DFT results

DFT-r2SCAN run on LaGdC4 in Cmmm finished: ΔEf = -0.28 eV atom⁻¹
DFT-r2SCAN run on ordered Mg0.5Zn0.5Se0.5S0.5 in R3m, (11-20) face (remark: on (11−20), next to Mg and S) finished: kinetic barrier to dissociative adsorption of H2 gas with the r2SCAN meta-GGA = 1.17 eV, ΔE‡_diss(H2*, r²SCAN) = 1.31 eV, transition-state (TS) energy for H2 splitting at the r2SCAN level = 1.17 eV, E_ads(dissociated H2, adjacent fragments, r2SCAN) = 1.15 eV
DFT-r2SCAN run on c-Zr3N4 in I-43d finished: K0 = 194 GPa; vs experimental value: bulk modulus 224 GPa (cubic)
DFT-r2SCAN run on Lu3SbO7 in Cmcm finished: shear modulus of elasticity = 99 GPa, elastic modulus (E) = 251 GPa
DFT-r2SCAN run on In2Te2Se in Cc finished: electronic dielectric permittivity εel (r2SCAN meta-GGA) = 8.08
DD-r2SCANH with spin-orbit coupling run on In2Se3 (indium(III) selenide) in P-3m1 finished: smallest vertical gap relative to the band gap Eg, both from DD-r2SCANH = 0.54 eV
DFT-r2SCAN run on Ti3Nb2Ga3 in P63/mcm finished: net magnetization = 0.00 Bohr magnetons per atom
r2SCAN+rVV10 run on AgGaTe2 (silver gallium telluride) in P-4m2, neutral silver vacancy defect (VAg), Ag-rich finished: ΔEf = 0.01 eV